harmonic transition-state theory on rev-vdW-DF2 predicts that the surface dissociation step Al(CH3)Cl* + * → Al(CH3)* + Cl* on Al/Ru-terminated RuAl(110) (remark: this method missed its lab check on barriers) has a log10 of the forward rate coefficient in s⁻¹ at 200 °C of 11.5, a log10 of the forward rate coefficient in s⁻¹ at 300 °C of 11.7, a log10 of the forward rate coefficient in s⁻¹ at 400 °C of 11.8 and a log10 of the reverse rate coefficient in s⁻¹ per surface site at 300 °C, for unit coverages of the reacting species of 10.9.